tetragonal TiSb₂ [No. 140], Cd at the Sb position (CdSb), substitution level 1/16 / DFT-r2SCAN / substitution energy: 1.18 eV